{"formula": "monoclinic HfO₂", "sg": "P2₁/c", "case": "oxygen vacancy (V(O)), charge -1, spin 1/2, on the O site with 4 Hf at a mean 2.20 Å, about C1 symmetry, nucleus: Hf with 6 O at 2.09 to 2.21 Å, 3.26 Å from the atom with the most spin", "xc": "HSE06", "remark": "hardly checked against measurements for such a metal; the orbital term is left out, and may be large; the isotropic part lacks core polarization", "principal ¹⁷⁷Hf hyperfine value (smallest in size) [MHz]": -2.81, "principal ¹⁷⁷Hf hyperfine value (middle in size) [MHz]": -24.0, "principal ¹⁷⁷Hf hyperfine value (largest in size) [MHz]": -26.0}